According to r2SCAN, D03 LaMg$_3$ has a T$_c$ assuming an effective Coulomb repulsion μ* of 0.10 of 0.00 K and a T$_c$ assuming an effective Coulomb repulsion μ* of 0.16 of 0.00 K. At the r2SCAN level, monoclinic Ba$_2$Ge$_4$Ni$_5$ (C2/m) shows a T$_c$ assuming an effective Coulomb repulsion μ* of 0.10 of 2.3 K and a T$_c$ assuming an effective Coulomb repulsion μ* of 0.16 of 1.0 K. According to r2SCAN, rhombohedral InSe$_6$Ti$_3$ (R$\bar{3}$) has a T$_c$ assuming an effective Coulomb repulsion μ* of 0.10 of 0.26 K and a T$_c$ assuming an effective Coulomb repulsion μ* of 0.16 of 0.00 K. According to r2SCAN, orthorhombic NiSi (Pnma) has a T$_c$ assuming an effective Coulomb repulsion μ* of 0.10 of 0.00 K and a T$_c$ assuming an effective Coulomb repulsion μ* of 0.16 of 0.00 K. At the r2SCAN level, Mo2Si (I4/mcm) shows a T$_c$ assuming an effective Coulomb repulsion μ* of 0.10 of 7.0 K and a T$_c$ assuming an effective Coulomb repulsion μ* of 0.16 of 3.5 K. According to r2SCAN, hexagonal AsGeLa$_2$Ni$_2$ (P$\bar{6}$m2) has a T$_c$ assuming an effective Coulomb repulsion μ* of 0.10 of 0.13 K and a T$_c$ assuming an effective Coulomb repulsion μ* of 0.16 of 0.00 K. According to r2SCAN, orthorhombic C$_2$GaZr$_4$ (Cmcm) has a T$_c$ assuming an effective Coulomb repulsion μ* of 0.10 of 0.66 K and a T$_c$ assuming an effective Coulomb repulsion μ* of 0.16 of 0.00 K. According to PBEsol+SOC, tetragonal PtSi$_3$Sr (I4mm) has a T$_c$ assuming an effective Coulomb repulsion μ* of 0.10 of 1.2 K and a T$_c$ assuming an effective Coulomb repulsion μ* of 0.16 of 0.21 K. At the r2SCAN level, cubic AlNi$_2$Ti (Fm$\bar{3}$m) shows a T$_c$ assuming an effective Coulomb repulsion μ* of 0.10 of 4.0 K and a T$_c$ assuming an effective Coulomb repulsion μ* of 0.16 of 1.8 K. At the PBEsol+SOC level, Ca2Pt4P3 (I-4m2) shows a T$_c$ assuming an effective Coulomb repulsion μ* of 0.10 of 13 K and a T$_c$ assuming an effective Coulomb repulsion μ* of 0.16 of 11 K. At the PBEsol+SOC level, pyrite-type Bi$_2$Pt (Pa$\bar{3}$) shows a T$_c$ assuming an effective Coulomb repulsion μ* of 0.10 of 0.00 K and a T$_c$ assuming an effective Coulomb repulsion μ* of 0.16 of 0.00 K. According to PBEsol+SOC, hexagonal S$_2$SnTa (P6$_3$/mmc) has a T$_c$ assuming an effective Coulomb repulsion μ* of 0.10 of 1.6 K and a T$_c$ assuming an effective Coulomb repulsion μ* of 0.16 of 0.49 K. At the r2SCAN level, rock-salt ScSe (Fm$\bar{3}$m) shows a T$_c$ assuming an effective Coulomb repulsion μ* of 0.10 of 12 K and a T$_c$ assuming an effective Coulomb repulsion μ* of 0.16 of 8.7 K. According to r2SCAN, cubic ordered W$_{0.875}$Mo$_{0.125}$ (Im$\bar{3}$m) has a T$_c$ assuming an effective Coulomb repulsion μ* of 0.10 of 0.00 K and a T$_c$ assuming an effective Coulomb repulsion μ* of 0.16 of 0.00 K. According to r2SCAN, hexagonal Hf (P6/mmm) has a T$_c$ assuming an effective Coulomb repulsion μ* of 0.10 of 0.33 K and a T$_c$ assuming an effective Coulomb repulsion μ* of 0.16 of 0.00 K. According to PBEsol+SOC, tetragonal Hf$_2$N$_2$Rh (I4/mmm) has a T$_c$ assuming an effective Coulomb repulsion μ* of 0.10 of 0.25 K and a T$_c$ assuming an effective Coulomb repulsion μ* of 0.16 of 0.00 K.